Simulation summary

Within PBEsol on HSE06 geometries, a defect pair of a scandium-on-magnesium substitution and a fluorine-on-oxygen substitution in rock-salt MgO (charge 0, spin 1, about Cs symmetry, nucleus: Mg with 5 O at 2.03 to 2.14 Å, 2.93 Å from the atom with the most spin, mean of 2 alike) (remark: the ground state is unsure; not a gapped ground state in this method) is found to have a quadrupole coupling eQVzz/h of ²⁵Mg of -2.07 MHz and a net spin on the atom (in its Voronoi cell) of 0.150 electrons.

A defect pair of a magnesium-on-aluminum substitution and a boron-on-aluminum substitution in 2H-AlN (charge +1, spin 1, about Cs symmetry, nucleus: Mg with 4 N at 1.99 to 2.35 Å, part of the defect, 2.88 Å from the atom with the most spin) was studied in PBEsol on HSE06 geometries, where its quadrupole coupling eQVzz/h of ²⁵Mg equals 18.4 MHz and its net spin on the atom (in its Voronoi cell) equals 0.018 electrons.

Within DFT-HSE06, Mg on Ti's site next to Mg on Ti's site in rutile TiO2 (space group P42/mnm) (charge -1, spin 1/2, about C1 symmetry, nucleus: Mg with 6 O at 1.98 to 2.25 Å, part of the defect, 2.96 Å from the atom with the most spin) (remark: this charge is never the stable one) is found to have a quadrupole coupling eQVzz/h of ²⁵Mg of 8.56 MHz, a field-gradient asymmetry η of 0.74, a net spin on the atom (in its Voronoi cell) of 0.008 electrons, a net p spin on the atom (in its PAW sphere) of 0.001 electrons and a net d spin on the atom (in its PAW sphere) of 0.001 electrons.

Within r²SCAN on HSE06 geometries, a defect pair of an oxygen-on-carbon substitution and a magnesium-on-silicon substitution in 4H-CSi (4H polytype, charge -1, spin 1/2, on the hexagonal site of C and the quasi-cubic site of Si, about Cs symmetry, nucleus: Mg with 1 O at 2.05 Å and 3 C at 2.07 to 2.10 Å, part of the defect, 3.42 Å from the atom with the most spin) is found to have a quadrupole coupling eQVzz/h of ²⁵Mg of 13.6 MHz and a net spin on the atom (in its Voronoi cell) of 0.002 electrons.